Calculated properties

Compound; Space group; Case; Method; Remark; Result
CuInF6; #148; at a temperature of 600 K; r²SCAN; -; "a-axis lattice thermal conductivity 3.1 W/m·K; phonon thermal conductivity along b 3.1 W/m·K; κL along c 4.3 W/m·K"
La3Ga5SnO14; #150; CB electrons; r²SCAN + SOC; -; "Seebeck coefficient at 300 K and a carrier concentration of 1e+18 cm⁻³ -382 uV/K; Seebeck coefficient at 300 K and a carrier concentration of 1e+19 cm⁻³ -194 uV/K; Seebeck coefficient at 300 K and a carrier concentration of 1e+20 cm⁻³ -59 uV/K"
CrSiSe3; R-3; -; r²SCAN+rVV10 and PBEsol+U; -; "wavenumber of the most intense infrared band 430 cm-1; integrated molar absorption coefficient of the strongest IR band 539 km/mol; combined IR intensity of all vibrational modes 830 km/mol; highest polar LO phonon frequency 442 cm-1"
Rb3Li2GaMo4O16; #122; -; r²SCAN; -; "average phonon frequency of the Rb atoms 69 cm-1; average phonon frequency of the Li atoms 419 cm-1; average phonon frequency of the Ga atoms 249 cm-1; average phonon frequency of the Mo atoms 285 cm-1; average phonon frequency of the O atoms 430 cm-1"
FeSi-type OsSi; P213; electrons; HSE06 + SOC; -; "Seebeck coefficient at 300 K and a carrier concentration of 1e+18 cm⁻³ -679 uV/K; Seebeck coefficient at 300 K and a carrier concentration of 1e+19 cm⁻³ -481 uV/K; Seebeck coefficient at 300 K and a carrier concentration of 1e+20 cm⁻³ -289 uV/K; Seebeck coefficient at 300 K and a carrier concentration of 1e+21 cm⁻³ -122 uV/K"
Gd4GeO8; #62; at a temperature of 600 K; r²SCAN; -; "a-axis lattice thermal conductivity 1.3 W/m·K; phonon thermal conductivity along b 1.7 W/m·K; κL along c 1.7 W/m·K"
ZrPdSi; #62; -; HSE06 + SOC; -; "thermopower S (undoped, T = 300 K) -9 uV/K; thermopower S (undoped, T = 600 K) -9 uV/K; thermopower S (undoped, T = 900 K) -12 uV/K"
Tb2TiO5; Pnma; at 600 K; r²SCAN; -; "upper cut-off frequency enclosing 50% of the integrated spectral thermal conductivity κ(ω) for 100 nm grains 66 cm-1; upper cut-off frequency enclosing 90% of the integrated spectral thermal conductivity κ(ω) for 100 nm grains 313 cm-1"
SbSiTe3; R-3; -; r²SCAN+rVV10; -; "u_rms,∥c(Sb, 298 K) 0.173 angstrom; rms vibrational amplitude of antimony in a direction perpendicular to c at 298 K 0.125 angstrom; u_rms,∥c(Si, 298 K) 0.149 angstrom; rms vibrational amplitude of silicon in a direction perpendicular to c at 298 K 0.116 angstrom; u_rms,∥c(Te, 298 K) 0.153 angstrom; rms vibrational amplitude of tellurium in a direction perpendicular to c at 298 K 0.125 angstrom"
LuTiO3 perovskite; -; at a temperature of 600 K; r²SCAN+U; -; "a-axis lattice thermal conductivity 2.7 W/m·K; phonon thermal conductivity along b 2.4 W/m·K; κL along c 2.4 W/m·K"
NiTi3Sn2(PO4)6; #146; -; r²SCAN+U and HSE06; -; second-order elastic constant C15 -3.2 GPa
BaY2CuO5; #62; -; r²SCAN; -; "average phonon frequency of the Ba atoms 99 cm-1; average phonon frequency of the Y atoms 199 cm-1; average phonon frequency of the Cu atoms 216 cm-1; average phonon frequency of the O atoms 374 cm-1"
Li2BaCaP2; #164; -; r²SCAN; -; "max. phonon frequency 436 cm-1; frequency of the highest longitudinal optical (LO) mode at the Γ point 436 cm-1; first moment of the normalized phonon density of states 219 cm-1; equivalent Debye temperature for the first phonon frequency moment 421 K; largest phonon band gap 90 cm-1; zero-point energy 40.8 meV/atom"
Lu2MgS4 thiospinel; -; at a temperature of 300 K; r²SCAN; -; "upper cut-off frequency enclosing 50% of the integrated spectral thermal conductivity κ(ω) for 100 nm grains 55 cm-1; upper cut-off frequency enclosing 90% of the integrated spectral thermal conductivity κ(ω) for 100 nm grains 105 cm-1"
ErAgSi; #189; free holes; r²SCAN + SOC; The undoped crystal's own electrons and holes change the coefficient by 10 μV/K or more up to 10²¹ per cm³ at 300 K, up to 10²¹ at 600 K and up to 10²¹ at 900 K, and the second set's often at heavier doping and lower temperature too. Those values, of which some even have their sign reversed, hang on the overlap, and on giving electrons and holes the same relaxation time. r2SCAN can close a real gap. In the DFT code and without spin-orbit coupling, HSE06 gives these bands no gap; "Seebeck coefficient at 300 K and a carrier concentration of 1e+18 cm⁻³ -15 uV/K; Seebeck coefficient at 300 K and a carrier concentration of 1e+19 cm⁻³ -15 uV/K; Seebeck coefficient at 300 K and a carrier concentration of 1e+20 cm⁻³ -13 uV/K; Seebeck coefficient at 300 K and a carrier concentration of 1e+21 cm⁻³ 31 uV/K"
MgGaAlTe3Se; #1; -; r²SCAN+rVV10 and r²SCAN; -; "largest longitudinal component of the piezoelectric stress tensor in any direction 0.15 C/m2; largest longitudinal piezoelectric charge coefficient 3.2 pC/N; maximum shear piezoelectric response d_shear 6.1 pC/N; magnitude of dh 0.3 pC/N; longitudinal g_max 39.2 mV m/N; maximum piezoelectric coupling k² for the thickness mode 0.4 %"